Calculated properties

adsorbed Al(C2H5) on Al/Co-terminated CoAl(110) was studied in rev-vdW-DF2, where its shortest bond from adsorbate Al to surface Co equals 2.37 Å, its shortest bond from adsorbate Al to surface Al equals 2.77 Å, its Al-C bond length within the adsorbate equals 1.97 Å, its C-H bond length within the adsorbate equals 1.10 Å and its C-C bond length within the adsorbate equals 1.54 Å. the Al(CH3) adsorbate on Co(0001) was studied in rev-vdW-DF2, where its shortest bond from adsorbate Al to surface Co equals 2.42 Å, its Al-C bond length within the adsorbate equals 1.95 Å and its C-H bond length within the adsorbate equals 1.10 Å.